Computed values

CdO4Tl2 (Fd-3m) by r²SCAN => magnetic moment 0.00 μB/atom
CdNa4O3 (P-1) by r²SCAN => density 3.52 g/cm³, cohesive energy 3.07 eV/atom
AgGaSeS (Pna21) by PBE => magnetic moment 0.00 μB/atom
SnTi3 (Pm-3n) by PBE => magnetic moment 0.14 μB/atom
NaAuBr4 (P-1) by HSE06 => theoretical band gap 2.04 eV
rhodium hexafluoride (RhF6) (Im-3m) by r²SCAN => density 2.78 g/cm³, energy above competing phases 21 meV/atom, cohesive energy 2.93 eV/atom [experimental value: density 3.1 g/cm³ (cubic, 298 K)]
Cs2F6RbY (Fm-3m) by r²SCAN => bulk modulus 32 GPa
AgEu2Mg (Amm2) by PBE => density 5.78 g/cm³, energy above competing phases 66 meV/atom, cohesive energy 2.14 eV/atom, states at Fermi level 0.92 per eV per atom
BrCl2Cr (C2/m) by r2SCAN+U+rVV10 => volume 23.7 Å³/atom
AsLiMnO5 (P-1) by r2SCAN+U => formation energy -1.79 eV/atom
CoIn6Ni11 (Cm) by PBEsol => density 9.27 g/cm³, states at Fermi level 0.81 per eV per atom
HgSe2Sn (R-3m) by r2SCAN+rVV10 => bulk modulus 27 GPa